When Zr at the Σ27 (115)[1-10] symmetric tilt grain boundary in fcc Cu (substituting for Cu 2.6 Å from the boundary plane, one solute atom per 1.00 nm²) is calculated with r2SCAN meta-GGA (remark: this method missed its lab check), the segregation energy from a substitutional site in bulk Cu (negative if bound) is -0.07 eV.